First-principles data

| Formula | Space group | Functional | Result |
|---|---|---|---|
| cubic KSrAlH<sub>6</sub> | F-43m | r2SCAN meta-GGA | volume 12 Å³/atom |
| rhombohedral RbLu<sub>3</sub>Au<sub>2</sub>O<sub>6</sub> | R-3m | HSE06 hybrid DFT | magnetic moment 0.0 μB/atom |
| defect chalcopyrite ZnAl<sub>2</sub>Te<sub>4</sub> | - | HSE06 hybrid DFT | theoretical band gap 2.5 eV |
| triclinic Na<sub>3</sub>GaB<sub>2</sub>O<sub>6</sub> | P-1 | a learned potential, on a structure that the potential relaxed and DFT didn't | volume by a learned potential, on a structure that it relaxed and DFT didn't 10.22 Å³ per atom; formation energy by a learned potential, on a structure that it relaxed and DFT didn't -2.375 eV per atom; energy above rivals by a learned potential, on a structure that it relaxed and DFT didn't 55 meV per atom |